formula & case & method & remark & result \\
\hline
fluorinated TiO$_2$(101) (anatase) bearing 5.2 terminal F/nm² and 5.2 bridging F/nm² & etch step *TiF2 + HF(g) → *TiF2-F + H (on 1 O) (HF splitting its H-F bond), 1.16 nm² cell & rev-vdW-DF2//r2SCAN+rVV10 & not checked against measurements & adsorption energy before reaction (negative if bound) -0.20 eV; reaction energy (from the separated reactants to the product) 0.54 eV \\
InF$_3$ (01-12) surface & ligand transfer F* + SiCl4 → Cl* + SiFCl3, which hands Cl to a top In atom (originally bonded to 6 F; already with 1 Cl in place of as many F), 1.17 nm² cell & rev-vdW-DF2//r2SCAN+rVV10 & not checked against measurements & adsorption energy before reaction (negative if bound) -0.36 eV; reaction energy (from the separated reactants to the separated products, in the surface's lowest form found) -0.52 eV \\
α-cristobalite SiO2(101) with 4.9 single silanols per nm² & reaction O-AlEt2* + H2O2 → O-AlEt(OOH)* + C2H6 (co-reactant's ligand exchange; following O-H* + AlEt3 → O-AlEt2* + C2H6; the grafted Al is bonded to one O and one OH of the surface), 1.63 nm² cell & RPBE//r2SCAN+rVV10 & not checked against measurements; includes a rearrangement of the surface & adsorption energy before reaction (negative if bound) -0.49 eV \\
pristine InAs(110) surface & reaction TiCl4 → TiCl3* + Cl* (dissociative adsorption), 1.57 nm² cell & r2SCAN+rVV10 & not checked against measurements & adsorption energy before reaction (negative if bound) -1.04 eV; reaction energy (from the separated reactants to the product) -1.08 eV \\
HfF$_4$ (100) surface & ligand transfer F* + Ga(CH3)3 → CH3* + GaF(CH3)2, which hands CH3 to a top Hf atom (originally bonded to 6 F), 1.52 nm² cell & HSE06-D3(BJ)//r2SCAN+rVV10 & not checked against measurements & adsorption energy before reaction (negative if bound) -0.94 eV; reaction energy (from the separated reactants to the separated products) 0.91 eV; reaction energy (from the separated reactants to the adsorbed products, before desorption) -1.00 eV; desorption energy of the gaseous product 1.91 eV \\
β-Si3N4(0001) with 6.0 NH2 and 6.0 NH per nm² & etch step (*N)2(*NH)SiH + HF(g) → (*N)2SiHF···*NH2 (HF adding across the Si-N back bond (to *NH)), 1.50 nm² cell & r2SCAN+rVV10 & not checked against measurements & adsorption energy before reaction (negative if bound) -0.83 eV \\
Si(111), with one OH on each top Si atom & reaction O-H* + Ti(NMe2)4 → O-Ti(NMe2)3* + HNMe2 (first ligand exchange), 1.15 nm² cell & RPBE//r2SCAN+rVV10 & not checked against measurements & adsorption energy before reaction (negative if bound) 0.58 eV; reaction energy (from the separated reactants to the separated products) -0.05 eV; reaction energy (from the separated reactants to the separated products, at the best site found) -0.25 eV; reaction energy (from the separated reactants to the adsorbed products, before desorption) 0.74 eV; desorption energy of the gaseous product -0.79 eV \\
clean (111) surface of germanium in its 2×2 adatom reconstruction & reaction SiH3Cl(g) → SiH3* + Cl* (dissociative adsorption; SiH3 goes to the Ge rest atom and Cl to the Ge adatom) at an adatom and the nearest rest atom (bare Ge and bare Ge), 1.66 nm² cell & rev-vdW-DF2//r2SCAN+rVV10 & not checked against measurements & adsorption energy before reaction (negative if bound) -0.32 eV; reaction energy (from the separated reactants to the product) -0.76 eV \\
hydroxylated α-Al$_2$O$_3$(0001) surface bearing 15.3 bridging OH per nm² & reaction O-ZrCl3* + H2O → O-ZrCl2(OH)* + HCl (co-reactant's ligand exchange; following O-H* + ZrCl4 → O-ZrCl3* + HCl; the grafted Zr is bonded to one O and two OH of the surface), 1.37 nm² cell & rev-vdW-DF2//r2SCAN+rVV10 & not checked against measurements & adsorption energy before reaction (negative if bound) -0.74 eV; reaction energy (from the separated reactants to the separated products) 0.37 eV; reaction energy (from the separated reactants to the adsorbed products, before desorption) -0.17 eV; desorption energy of the gaseous product 0.55 eV \\
clean GaP (001) 2×4 mixed-dimer structure & reaction AsH2C(CH3)3(g) → AsHC(CH3)3* + H* (dissociative adsorption; AsHC(CH3)3 goes to the Ga atom and H to the P atom) at the two atoms of one dimer (bare Ga and bare P), 2.36 nm² cell & RPBE//r2SCAN+rVV10 & not checked against measurements & adsorption energy before reaction (negative if bound) -0.21 eV; reaction energy (from the separated reactants to the product) -0.46 eV \\
clean GaAs(110) & reaction AsH3(g) → AsH2* + H* (dissociative adsorption; AsH2 goes to the Ga atom and H to the Bi atom) at two bonded surface atoms (bare Ga and bare Bi), 1.35 nm² cell & RPBE//r2SCAN+rVV10 & not checked against measurements & adsorption energy before reaction (negative if bound) 0.00 eV; reaction energy (from the separated reactants to the product) 0.51 eV \\
hydroxylated hexagonal-phase La$_2$O$_3$ (0001) (OH coverage = 10.0 nm⁻²) & reaction O-H* + AlEt3 → O-AlEt2* + C2H6 (first ligand exchange), 1.20 nm² cell & RPBE//r2SCAN+rVV10 & not checked against measurements & adsorption energy before reaction (negative if bound) -0.83 eV; reaction energy (from the separated reactants to the separated products) -2.42 eV; reaction energy (from the separated reactants to the separated products, at the best site found) -2.26 eV; reaction energy (from the separated reactants to the adsorbed products, before desorption) -2.16 eV; desorption energy of the gaseous product -0.26 eV \\
hydroxylated (010) surface of β-Ga$_2$O$_3$ with terminal and bridging OH densities of 5.8 and 5.8 nm⁻², respectively & reaction O-GaMe2* + O → O-GaOMe* + Me (ligand's substitution by a radical; following O-H* + GaMe3 → O-GaMe2* + CH4; the grafted Ga is bonded to one O and one OH of the surface), 1.37 nm² cell & rev-vdW-DF2//r2SCAN+rVV10 & not checked against measurements & adsorption energy before reaction (negative if bound) -0.68 eV; reaction energy (from the separated reactants to the separated products) -1.82 eV \\
hydroxylated monoclinic HfO$_2$(-111) with 2.3×10¹⁴ cm⁻² terminal and 2.3×10¹⁴ cm⁻² bridging OH groups & reaction O-H* + VO(OiPr)3 → O-VO(OiPr)2* + iPrOH (first ligand exchange), 1.31 nm² cell & RPBE//r2SCAN+rVV10 & not checked against measurements & adsorption energy before reaction (negative if bound) 0.66 eV; reaction energy (from the separated reactants to the separated products) -0.41 eV; reaction energy (from the separated reactants to the adsorbed products, before desorption) 0.99 eV \\
AlN (10-10) surface, otherwise clean & reaction H2(g) + C2H5* → H* + C2H6(g) (exchange with a surface group; the molecule's H atom bonds to the surface group's C atom, and the rest of the molecule stays on the surface) at a surface Al atom, a neighbouring N bears H, 1.23 nm² cell & RPBE//r2SCAN+rVV10 & not checked against measurements & adsorption energy before reaction (negative if bound) -0.05 eV; reaction energy (from the separated reactants to the separated products) -0.56 eV; reaction energy (from the separated reactants to the adsorbed products, before desorption) -0.46 eV; desorption energy of the gaseous product -0.10 eV \\
H/Si$_{0.5}$Ge$_{0.5}$(100)-(2×1) at a coverage of one H on each dimer atom & etch step (*GeH)(*Si)2SiH + HF(g) → (*Si)2SiHF + *GeH2 (HF breaking the Si-Ge dimer bond), at the Si that starts bonded to H at 1.49, Si at 2.35, Si at 2.36 and Ge at 2.46 Å, whose 2.46 Å bond breaks, 1.22 nm² cell & HSE06-D3(BJ)//r2SCAN+rVV10 & not checked against measurements; one random arrangement of the alloy & adsorption energy before reaction (negative if bound) -0.20 eV \\
adsorbate-free AlSb(110) & reaction AsH2C(CH3)3(g) → AsHC(CH3)3* + H* (dissociative adsorption; AsHC(CH3)3 goes to the Al atom and H to the Sb atom) at two bonded surface atoms (bare Al and bare Sb), 1.61 nm² cell & HSE06-D3(BJ)//r2SCAN+rVV10 & not checked against measurements & adsorption energy before reaction (negative if bound) -1.42 eV; reaction energy (from the separated reactants to the product) -0.83 eV \\
amorphous AlOF & ligand transfer F* + NbCl5 → Cl* + NbFCl4, which hands Cl to a top Al atom (originally bonded to 4 F and 2 O), 1.39 nm² cell & HSE06-D3(BJ)//r2SCAN+rVV10 & not checked against measurements; one site of one small amorphous model; the starting site has a lower form & adsorption energy before reaction (negative if bound) -1.65 eV; reaction energy (from the separated reactants to the separated products) 0.05 eV; reaction energy (from the separated reactants to the adsorbed products, before desorption) -0.29 eV; desorption energy of the gaseous product 0.34 eV \\
surface-fluorinated monoclinic ZrO$_2$(-111) (F coverage: 18.0 atoms/nm²) & ligand transfer F* + AlCl(CH3)2 → CH3* + AlFCl(CH3), which hands CH3 to a top Zr atom (originally bonded to 5 F and 3 O; already with 2 CH3 in place of as many F), 1.33 nm² cell & r2SCAN+rVV10 & not checked against measurements; the starting surface has a lower form; the surface is metastable, as it has a lower form & adsorption energy before reaction (negative if bound) -1.42 eV \\
hydroxylated bixbyite In$_2$O$_3$(111) with 3.4 bridging OH/nm² & reaction O-SnMe3* + H2O → O-SnMe2(OH)* + CH4 (co-reactant's ligand exchange; following O-H* + SnMe4 → O-SnMe3* + CH4; the grafted Sn is bonded to one O of the surface), 1.78 nm² cell & ωB97M-V//r2SCAN+rVV10 & not checked against measurements & adsorption energy before reaction (negative if bound) -1.01 eV; reaction energy (from the separated reactants to the separated products) -0.66 eV; reaction energy (from the separated reactants to the separated products, at the best site found) -0.99 eV; reaction energy (from the separated reactants to the adsorbed products, before desorption) -0.98 eV; desorption energy of the gaseous product 0.32 eV \\
TiN(111) with a full monolayer of NH in the next-layer N positions & reaction N-TiBr3* + NH3 → N-TiBr2(NH2)* + HBr (co-reactant's ligand exchange; following N-H* + TiBr4 → N-TiBr3* + HBr; the grafted Ti is bonded to one N and two NH of the surface), 0.93 nm² cell & rev-vdW-DF2//r2SCAN+rVV10 & not checked against measurements & adsorption energy before reaction (negative if bound) -0.67 eV; reaction energy (from the separated reactants to the separated products) 1.16 eV; reaction energy (from the separated reactants to the separated products, at the best site found) 0.94 eV; reaction energy (from the separated reactants to the adsorbed products, before desorption) 0.93 eV; desorption energy of the gaseous product 0.23 eV \\
glassy AlF$_3$ & ligand transfer F* + AlH(CH3)2 → H* + AlF(CH3)2, which hands H to a top Al atom (originally bonded to 5 F), 1.39 nm² cell & RPBE//r2SCAN+rVV10 & not checked against measurements; one site of one small amorphous model & adsorption energy before reaction (negative if bound) -1.03 eV; reaction energy (from the separated reactants to the separated products) -0.24 eV; reaction energy (from the separated reactants to the adsorbed products, before desorption) -0.80 eV; desorption energy of the gaseous product 0.57 eV \\
4H-SiC(0001) surface with each topmost Si atom terminated by one H atom & etch step (*C)3Si• + BCl3(g) → (*C)3SiCl + BCl2(g) (the dangling bond taking Cl from BCl3), 0.98 nm² cell & HSE06-D3(BJ)//r2SCAN+rVV10 with a ωB97M-V cluster correction & not checked against measurements; on the hexagonally stacked one of this polytype's two terraces & adsorption energy before reaction (negative if bound) -0.37 eV; reaction energy (from the separated reactants to the separated products) 0.10 eV; reaction energy (from the separated reactants to the adsorbed products, before desorption) -0.21 eV; desorption energy of the gaseous product 0.31 eV \\
pristine InP(110) surface & etch step *InCl + Cl2(g) → *InCl-Cl + Cl (on 1 P), where Cl is shared with In (Cl2 splitting its Cl-Cl bond; once the site has reacted with 1 Cl2), 1.47 nm² cell & RPBE//r2SCAN+rVV10 & not checked against measurements & adsorption energy before reaction (negative if bound) -0.04 eV; reaction energy (from the separated reactants to the product) -1.61 eV \\
adsorbate-free InSb(110) & reaction Zn(CH3)2(g) → ZnCH3* + CH3* (dissociative adsorption; ZnCH3 goes to the Sb atom and CH3 to the In atom) at two bonded surface atoms (bare In and bare Sb), 1.80 nm² cell & rev-vdW-DF2//r2SCAN+rVV10 & not checked against measurements & adsorption energy before reaction (negative if bound) -0.51 eV; reaction energy (from the separated reactants to the product) -0.64 eV \\
clean GaAs(110) & etch step COF2(g) → COF (on 1 As) + F (on 1 Ga) (COF2 breaking its C-F bond), 1.35 nm² cell & HSE06-D3(BJ)//r2SCAN+rVV10 & not checked against measurements & adsorption energy before reaction (negative if bound) -0.44 eV; reaction energy (from the separated reactants to the product) -0.81 eV \\
otherwise H-terminated InN(0001) & reaction AlCH3(g) + NH2* → NH(AlH(CH3))* (insertion in a surface bond) at a surface In atom, H on three top atoms in four, a neighbouring In bears H, 1.30 nm² cell & HSE06-D3(BJ)//r2SCAN+rVV10 & not checked against measurements; its electronic state is in doubt; the path was followed in a higher electronic state; the surface has already gained unpaired spins; the surface rearranged as it relaxed & adsorption energy before reaction (negative if bound) -3.73 eV \\
a-Si$_2$N$_2$O (1.7 NH$_2$ nm⁻², 3.4 OH nm⁻², 3.4 NH nm⁻²) & etch step (*NH)(*O)Si(OH)2 + H2O(g) → (*NH)Si(OH)3 + *OH (H2O breaking the Si-O back bond, with a neighbouring group of the surface as the proton's relay; once the site has reacted with 1 H2O), at the Si that starts bonded to O at 1.62, O at 1.63, O at 1.66 and N at 1.71 Å, whose 1.66 Å bond breaks, 1.18 nm² cell & RPBE//r2SCAN+rVV10 & not checked against measurements; one patch of a glass that a learned potential made; one site of one small amorphous model; the surface is metastable, as it has a lower form & adsorption energy before reaction (negative if bound) -0.43 eV; reaction energy (from the separated reactants to the product, at the best site found) -0.25 eV \\
β-ZrF$_4$(-111) slab & ligand transfer F* + Al(C2H5)3 → C2H5* + AlF(C2H5)2, which hands C2H5 to a top Zr atom (originally bonded to 6 F), 1.80 nm² cell & r2SCAN+rVV10 & not checked against measurements & adsorption energy before reaction (negative if bound) -1.10 eV; reaction energy (from the separated reactants to the separated products) 0.10 eV; reaction energy (from the separated reactants to the adsorbed products, before desorption) -0.92 eV; desorption energy of the gaseous product 1.02 eV \\
H-covered Ge(001)-2×1 & reaction SnCl4(g) + H* → SnCl3* + HCl(g) (exchange with a surface group; the two bonds swap partners) at a surface Sn atom next to Ge, 2.56 nm² cell & rev-vdW-DF2//r2SCAN+rVV10 & not checked against measurements & adsorption energy before reaction (negative if bound) -0.37 eV; reaction energy (from the separated reactants to the separated products) -0.76 eV; reaction energy (from the separated reactants to the adsorbed products, before desorption) -0.90 eV; desorption energy of the gaseous product 0.14 eV \\